PBE+D4 predicts that ordered Cd₀.₅Hg₀.₅S (#115) has a calculated band gap of 0.27 eV.
PBE predicts that IrMoSi (#216) has a calculated band gap of 0.00 eV.
LDA predicts that antifluorite Na2Se (Fm-3m) (-2% uniaxial strain along [001]) has a calculated band gap of 2.11 eV.
PBE0@PBE gives BiNbLi₂O₆ (#146) a calculated band gap of 3.64 eV.
WC predicts that ordered Zr₀.₇₅Hf₀.₂₅O₂ (#166) has a calculated band gap of 3.37 eV.
WC gives Zr₂Si₃C₃Sn₂ (#156) a calculated band gap of 0.00 eV.
GW (G0W0 from PBE) gives ordered Sn₀.₅Si₀.₅C (#186) (-2.4% biaxial (0001) strain at constant perpendicular cell length) a calculated band gap of 1.53 eV.
PBE gives In₃BiO₆ (#146) (+2% strain applied along the [112̄0] axis) a calculated band gap of 1.70 eV.
HSE03 predicts that NaSbO₃ (#127) has a calculated band gap of 1.99 eV. As measured, NaSbO3 (ilmenite, R-3) has a band gap of 3.6 eV.
HSE06@PBE gives ordered Ge₁.₅Si₁.₅N₄ (#174) (-1% strain applied along the [0001] axis) a calculated band gap of 4.39 eV.
HSE06 gives SbB₃N₄ (#25) (under 1.5 GPa) a calculated band gap of 0.00 eV.
PBE gives CsCl-type RuSc (-1.5% strain applied along the [110] axis) a calculated band gap of 0.00 eV.
PBE+D3(BJ) predicts that Sb2SSeTe (R3m) (-0.75% biaxial strain in the (0001) plane) has a calculated band gap of 0.60 eV.
HSEsol gives ordered Rb₀.₅K₀.₅Au (#225) (under 2 GPa) a calculated band gap of 0.00 eV.
HSE06@PBE predicts that ordered Cd₀.₂₅Zn₀.₇₅S₀.₅Te₀.₅ (#115) has a calculated band gap of 1.58 eV.
PBEsol predicts that SnCd₂ (#194) (under 6 GPa) has a calculated band gap of 0.00 eV.